* Ag2InGaTe2Se2 (space group C2, #5), (11-1) surface plane: r2SCAN meta-GGA surface energy σ 0.32 J m-2
* Ba2Lu2O5 (space group Pbam), (010) surface: r2SCAN meta-GGA surface energy σ 0.65 J m-2
* full-Heusler Co2VGa, (331) surface plane: r2SCAN meta-GGA surface energy σ 2.71 J m-2
* PbPtSe (space group P213), (210) surface: r2SCAN meta-GGA surface energy σ 0.62 J m-2
* ZnTe (space group P6422), (11-20) surface: r2SCAN+rVV10 surface energy σ 0.46 J m-2 [measured: ZnTe (F-43m): surface energy = 0.56 J/m² ((110) face, fracture energy, fracture experiments)]
* B2 AgCd, (210) surface plane: r2SCAN meta-GGA surface energy σ 0.93 J m-2
* Rb3W2N5 (space group I41), (101) surface: r2SCAN meta-GGA (remark: may be polar) surface energy σ 0.82 J m-2
* Ba3SrSb2O9 (space group P-1), (100) surface: r2SCAN meta-GGA surface energy σ 1.00 J m-2
* CaAg2Te2 (space group P-3m1, #164), (10-12) surface plane: r2SCAN+rVV10 surface energy σ 0.45 J m-2
* ZnIn2GeO6 (space group R3), (01-15) surface: r2SCAN meta-GGA (remark: may be polar) surface energy σ 1.40 J m-2
* Cu4TiTe4 (space group R3m, #160), (10-11) surface plane: r2SCAN meta-GGA surface energy σ 0.37 J m-2
* neodymium diselenide (space group P2_1/c, #14), (100) surface plane: r2SCAN+rVV10 surface energy σ 0.68 J m-2
* Ti4C3 (space group C2/m, #12), (20-1) surface plane: GGA-PBEsol surface energy σ 2.09 J m-2
* Ac3InS6 (space group Cmc2_1, #36), (021) surface plane: r2SCAN+rVV10 surface energy σ 0.74 J m-2
* Sc2MgGe2 (space group P4/mbm, #127), (110) surface plane: r2SCAN meta-GGA surface energy σ 1.45 J m-2
* CoNi7Si8 (space group P-1, #2), (110) surface plane, spin-unpolarized: r2SCAN meta-GGA surface energy σ 2.04 J m-2
* Sn5Se7 (space group P2_1/m, #11), (10-1) surface plane: r2SCAN meta-GGA surface energy σ 0.07 J m-2
* Hf2TaSi2 (space group P4/mbm, #127), (211) surface plane: r2SCAN meta-GGA surface energy σ 2.33 J m-2
* half-Heusler LiMgP, (211) surface plane: r2SCAN meta-GGA surface energy σ 1.05 J m-2
* GaSnO2 (space group R-3m), (0001) surface: r2SCAN meta-GGA surface energy σ 0.31 J m-2
* Lu2Fe3Al (space group R-3m, #166), (10-11) surface plane: r2SCAN meta-GGA surface energy σ 1.82 J m-2
* WPd3 (space group I4/mmm, #139), (001) surface plane: r2SCAN meta-GGA surface energy σ 2.25 J m-2
* TmWC2 (space group Pnma, #62), (103) surface plane: r2SCAN meta-GGA surface energy σ 2.14 J m-2
* HfTa11Si24 (space group C2, #5), (001) surface plane: r2SCAN meta-GGA surface energy σ 2.23 J m-2
* Ti4MnRu3 (space group P4/mmm, #123), (214) surface plane: r2SCAN meta-GGA surface energy σ 2.76 J m-2
* Ni(NO3)2·2H2O (space group P21/c), (011) surface: r2SCAN+U+rVV10 surface energy σ 0.41 J m-2
* Ba4P2O (space group Cmce, #64), (111) surface plane: r2SCAN+rVV10 surface energy σ 0.62 J m-2
* HfZn2Al (space group P4/mmm), (212) surface: r2SCAN meta-GGA surface energy σ 2.01 J m-2
* Mg3Rh2Cd3 (space group R3m, #160), (02-21) surface plane: r2SCAN meta-GGA surface energy σ 1.00 J m-2
* tetragonal NaTaO3 (space group P4/mbm), (102) surface: r2SCAN meta-GGA surface energy σ 1.07 J m-2
* HfCuSiAs (space group P4/nmm, #129), (103) surface plane: r2SCAN meta-GGA surface energy σ 1.48 J m-2
* trisodium niobate (space group C2/m, #12), (20-1) surface plane: r2SCAN+rVV10 surface energy σ 1.02 J m-2